First-principles data

- Zn$_{6}$Au$_{6}$Y (P6/mmm): r2SCAN ρλ product along the least favorable axis 19.8 ×10⁻¹⁶ Ω m²
- RhGdSi (Pnma): r2SCAN ρλ product along the least favorable axis 49.1 ×10⁻¹⁶ Ω m²
- GaNiZr$_{4}$ (I422): r2SCAN ρλ product along the least favorable axis 19.2 ×10⁻¹⁶ Ω m²
- WTa (Cmmm): r2SCAN ρλ product along the least favorable axis 6.66 ×10⁻¹⁶ Ω m²
- Pd$_{2}$CaSi$_{2}$ (I4/mmm): r2SCAN ρλ product along the least favorable axis 11.6 ×10⁻¹⁶ Ω m²
- La2AgAu3In4 (P-4m2): r2SCAN ρλ product along the least favorable axis 20.3 ×10⁻¹⁶ Ω m²
- Cu$_{2}$IrLa$_{8}$ (C2/m): r2SCAN ρλ product along the least favorable axis 31.6 ×10⁻¹⁶ Ω m²
- AlIr$_{2}$TaLa (I-4m2): r2SCAN ρλ product along the least favorable axis 19.1 ×10⁻¹⁶ Ω m²
- ZnNi$_{2}$Y$_{6}$ (Immm): r2SCAN ρλ product along the least favorable axis 44.5 ×10⁻¹⁶ Ω m²
- AgLa$_{2}$Te$_{4}$ (P2$_{1}$/m): r²SCAN+rVV10 ρλ product along the least favorable axis 443 ×10⁻¹⁶ Ω m²
- MnNi$_{2}$Ge (P4/mmm): r2SCAN ρλ product along the least favorable axis 26.0 ×10⁻¹⁶ Ω m²
- PdRh$_{2}$LaB (P4/mmm): r2SCAN ρλ product along the least favorable axis 59.8 ×10⁻¹⁶ Ω m²
- InCaSr2O (P4/mmm): r²SCAN+rVV10 ρλ product along the least favorable axis 43.4 ×10⁻¹⁶ Ω m²
- ZrSc$_{2}$P (Cmcm): r2SCAN ρλ product along the least favorable axis 105 ×10⁻¹⁶ Ω m²
- Ag$_{6}$Mg$_{5}$Y (P2/m): r2SCAN ρλ product along the least favorable axis 20.5 ×10⁻¹⁶ Ω m²
- SnPdLaGe (Cmcm): r2SCAN ρλ product along the least favorable axis 43.1 ×10⁻¹⁶ Ω m²